{"compound": "CoTi", "space_group": "Immm", "method": "r2SCAN", "D(E) averaged from about 0.4 eV below to about 0.4 eV above EF [states/eV per atom]": 0.548}
{"compound": "CuBaN", "space_group": "P4₂/mmc", "system": "neutral Ba vacancy (V_{Ba}), calculated in a cell of 24 atoms", "method": "PBEsol", "D(E) averaged from about 0.4 eV below to about 0.4 eV above EF [states/eV per atom]": 0.448}
{"compound": "TiNb3C2N2", "space_group": "R3m", "system": "neutral N vacancy (next to 3 Nb and 3 Ti), 32-atom cell", "method": "TASK", "D(E) averaged from about 0.4 eV below to about 0.4 eV above EF [states/eV per atom]": 0.309}
{"compound": "GeSi₆C", "space_group": "Pmm2", "system": "Sn dopant on a Si site (Sn_{Si}) (site 1 of 6), substitution level 1/48", "method": "AM05", "D(E) averaged from about 0.4 eV below to about 0.4 eV above EF [states/eV per atom]": 0.092}